YAsO3 in Pnma, #62 by HSE06 => V/N 13.8 Å^3/atom
HfCuAl in Amm2, #38 by r²SCAN => mass density 9.43 g cm⁻³, decomposition energy (negative if stable) 59 meV atom⁻¹, cohesive energy 5.03 eV per atom, density of states at the Fermi level 0.55 per eV per atom
LiPr2(CN2)2F3 in C2/c, #15 by r2SCAN+rVV10 => formation energy -2.11 eV per atom
NpTi2O6 in C2/m, #12 by r²SCAN => G-modulus 71 GPa, E 185 GPa
PbZr2O2 in I4/mmm, #139 by r2SCAN+rVV10 => formation energy -2.33 eV per atom
La6Rh3Pt in P2_1/m, #11 by r²SCAN => G-modulus 13 GPa, E 36 GPa
BeSO4 in I-4 by HSE06 => formation energy -1.92 eV per atom; vs observed: formation enthalpy -288.05 kcal/mol, or -2.0818 eV/atom (α, 298 K)
Cu2Ga2SeS3 in C2, #5 by an optimally tuned hybrid with spin-orbit coupling => calculated band gap 2.10 eV; vs observed: CuGaS1.5Se0.5 (alloy, I-42d): optical gap 2.14 eV (absorption)
NaZnSb in P6_3/mmc, #194 by r2SCAN+rVV10 => mass density 4.62 g cm⁻³, decomposition energy (negative if stable) 17 meV atom⁻¹, cohesive energy 2.25 eV per atom
Mg7Ga4 in P-6m2 by r²SCAN => lowest energy change on exchanging the positions of two dissimilar atoms 0.73 eV
La2Ag5Al5 in Pmmm, #47 by r²SCAN => V/N 20.0 Å^3/atom
ordered Hf0.5Zr0.5Ru in Fm-3m, #225, (110) surface plane by r²SCAN => E_ads(F) from r2SCAN -2.32 eV